DFT results

compound	case	method	Si 2p3/2 ionization potential (IP, relative to vacuum, aligned to one experimental line) [eV]	ΔBE(Si 2p3/2) vs. the substrate peak [eV]
H-terminated Si(110) (one H per top-layer Si atom)	surface Si atom (bonded to H and 3 Si; level with the surface's top heavy atom; one of 12 alike)	PBEsol ΔSCF on r²SCAN+rVV10 geometries	104.23	0.20